At the an optimally tuned hybrid (PBE-based) level, ordered MgTe0.25Se0.75 (P-43m) shows a tuned amount of Fock exchange in the short range of 44.5 % and a spatial spread of the Wannier orbital on which the hybrid functional is tuned of 2.73 Å².
At the an optimally tuned hybrid (PBE-based) level, ordered ZnTe0.25Se0.75 (P-43m) shows a tuned amount of Fock exchange in the short range of 33.0 % and a spatial spread of the Wannier orbital on which the hybrid functional is tuned of 2.97 Å².
At the an optimally tuned hybrid (PBE-based) level, orthorhombic SiAs2 shows a tuned amount of Fock exchange in the short range of 27.0 % and a spatial spread of the Wannier orbital on which the hybrid functional is tuned of 4.17 Å².
At the an optimally tuned hybrid (PBE-based) level, SnCu2BaSe4 (Ama2) shows a tuned amount of Fock exchange in the short range of 32.0 % and a spatial spread of the Wannier orbital on which the hybrid functional is tuned of 2.60 Å².
According to an optimally tuned hybrid (PBE-based), stannite-type SnZnCu2S4 has a tuned amount of Fock exchange in the short range of 25.8 % and a spatial spread of the Wannier orbital on which the hybrid functional is tuned of 0.82 Å².
At the an optimally tuned hybrid (PBE-based) level, 4H-SnS2 shows a tuned amount of Fock exchange in the short range of 20.7 % and a spatial spread of the Wannier orbital on which the hybrid functional is tuned of 2.41 Å².
At the an optimally tuned hybrid (PBE-based) level, MgGeN2 (I-42d) shows a tuned amount of Fock exchange in the short range of 23.2 % and a spatial spread of the Wannier orbital on which the hybrid functional is tuned of 1.38 Å².
According to an optimally tuned hybrid (PBE-based), ZrSr4O6 (R-3c) has a tuned amount of Fock exchange in the short range of 25.7 % and a spatial spread of the Wannier orbital on which the hybrid functional is tuned of 1.35 Å².
According to an optimally tuned hybrid (PBE-based), AlYO3 (Pnma) has a tuned amount of Fock exchange in the short range of 30.5 % and a spatial spread of the Wannier orbital on which the hybrid functional is tuned of 1.11 Å².
At the an optimally tuned hybrid (PBE-based) level, SrGeTeO6 (P312) shows a tuned amount of Fock exchange in the short range of 26.7 % and a spatial spread of the Wannier orbital on which the hybrid functional is tuned of 0.89 Å².
According to an optimally tuned hybrid (PBE-based), β-GaLiO2 has a tuned amount of Fock exchange in the short range of 30.3 % and a spatial spread of the Wannier orbital on which the hybrid functional is tuned of 0.95 Å².
According to an optimally tuned hybrid (PBE-based), K2NiF4-type ZrBa2O4 has a tuned amount of Fock exchange in the short range of 23.4 % and a spatial spread of the Wannier orbital on which the hybrid functional is tuned of 1.65 Å².